{"formula": "trigonal Ge2 Te3", "sg": "P3̄1m, #162", "xc": "r²SCAN+D4", "share of the heat-carrying phonons' scattering that is by four-phonon collisions at 300 K by the Boltzmann equation in r2SCAN [%]": 5.6, "free path beyond which half of the heat is carried at 300 K by the Boltzmann equation in r2SCAN [nm]": 31.1}
{"formula": "monoclinic Cu2 Pd5 Pt5", "sg": "C2/m, #12", "xc": "DFT (r2SCAN)", "bulk modulus [GPa]": 217}